Cu2 Ga1 Sr1 (P6_3/mmc) was studied in DFT-r2SCAN, where its Cu–Ga nearest-neighbor distance equals 2.47 angstrom and its Sr–Cu nearest-neighbor distance equals 3.01 angstrom.

Al3 Au4 Hf1 (R-3m) was studied in DFT-r2SCAN, where its Au–Al nearest-neighbor distance equals 2.61 angstrom and its Hf–Au nearest-neighbor distance equals 2.88 angstrom.

Ge1 Pt3 Sr2 (R-3m) was studied in DFT-r2SCAN, where its Pt–Ge nearest-neighbor distance equals 2.69 angstrom and its Sr–Pt nearest-neighbor distance equals 3.14 angstrom.

K1 Mo1 O8 S2 (P-3) was studied in r2SCAN+U, where its S–O nearest-neighbor distance equals 1.45 angstrom, its Mo–O nearest-neighbor distance equals 2.12 angstrom and its K–O nearest-neighbor distance equals 2.93 angstrom.

Within DFT-r2SCAN, As1 La1 Pd5 (P4/mmm) is found to have a Pd–As nearest-neighbor distance of 2.54 angstrom and a La–Pd nearest-neighbor distance of 2.94 angstrom.

C7H9N2O4P (P-1) was studied in r2SCAN+rVV10, where its H–O nearest-neighbor distance equals 0.99 angstrom, its H–N nearest-neighbor distance equals 1.04 angstrom, its C–H nearest-neighbor distance equals 1.08 angstrom, its C–N nearest-neighbor distance equals 1.15 angstrom, its closest C–C contact distance equals 1.38 angstrom and its P–O nearest-neighbor distance equals 1.51 angstrom.

Ca1 Rh4 Sc1 (F-43m) was studied in DFT-r2SCAN, where its closest Rh–Rh contact distance equals 2.61 angstrom, its Sc–Rh nearest-neighbor distance equals 3.06 angstrom and its Ca–Rh nearest-neighbor distance equals 3.07 angstrom.

Hf2Pd9In (P4/mmm) was studied in DFT-r2SCAN, where its Hf–Pd nearest-neighbor distance equals 2.76 angstrom, its closest Pd–Pd contact distance equals 2.80 angstrom and its Pd–In nearest-neighbor distance equals 2.82 angstrom.

Fe2Pd6Ga (Fmmm) was studied in DFT-r2SCAN, where its Fe–Pd nearest-neighbor distance equals 2.57 angstrom and its Pd–Ga nearest-neighbor distance equals 2.58 angstrom.

Cs1 F6 Pb1 Rb1 (P312) was studied in DFT-r2SCAN, where its Pb–F nearest-neighbor distance equals 2.08 angstrom, its Rb–F nearest-neighbor distance equals 2.78 angstrom and its Cs–F nearest-neighbor distance equals 3.03 angstrom.

Within r2SCAN+U, Cl1 Cu1 Dy1 O6 Te2 (P2_1/c) is found to have a Te–O nearest-neighbor distance of 1.87 angstrom, a Cu–O nearest-neighbor distance of 1.91 angstrom, a Dy–O nearest-neighbor distance of 2.31 angstrom and a Cu–Cl nearest-neighbor distance of 2.65 angstrom.

Within DFT-r2SCAN, Au4 La1 Pd1 (F-43m) is found to have a closest Au–Au contact distance of 2.75 angstrom, a Pd–Au nearest-neighbor distance of 3.24 angstrom and a La–Au nearest-neighbor distance of 3.25 angstrom.

Ga1 Ru2 Sn1 (P4/mmm) was studied in DFT-r2SCAN, where its Ru–Ga nearest-neighbor distance equals 2.69 angstrom and its Ru–Sn nearest-neighbor distance equals 2.69 angstrom.

Co3 Ni2 Pt3 (Immm) was studied in DFT-r2SCAN, where its Co–Ni nearest-neighbor distance equals 2.54 angstrom, its Ni–Pt nearest-neighbor distance equals 2.56 angstrom and its Co–Pt nearest-neighbor distance equals 2.62 angstrom.

Ca3 Ga1 In1 (Cmcm) was studied in DFT-r2SCAN, where its Ca–Ga nearest-neighbor distance equals 3.18 angstrom and its Ca–In nearest-neighbor distance equals 3.20 angstrom.

Within r2SCAN+U, Sr3Mn2GaO9 (P-3m1) is found to have a Mn–O nearest-neighbor distance of 1.86 angstrom, a Ga–O nearest-neighbor distance of 1.96 angstrom and a Sr–O nearest-neighbor distance of 2.71 angstrom.